Simulation summary

PBEsol on HSE06 geometries predicts that the complex formed by W at the Hf position and Sn at the Hf position in baddeleyite-type hafnium oxide (charge -1, spin 1/2, about C1 symmetry, nucleus: W with 7 O at 2.03 to 2.18 Å, part of the defect and with the most spin) (remark: this charge is never the stable one; may be spin-contaminated) has a net spin within the atom's Voronoi cell of 1.105 electrons.